Calculated properties

low-density amorphous InGaZnO4 (5.53 g/cm³), In atom (bonded to 4 O; to 5 O without the defect; 2.58 Å from the defect) at an O vacancy (charge 0; the missing O was bonded to 2 In and 1 Ga; nearest metals Ga at 1.2 Å, In at 1.8 Å, In at 2.6 Å, Ga at 3.3 Å and Zn at 3.6 Å)
functional: LAK on r2SCAN geometries
remark: such values missed their lab check, which had only other elements; a learned potential made the glass; the sign means little, as η is near 1
nuclear quadrupole interaction constant C_Q(¹¹⁵In): -151 MHz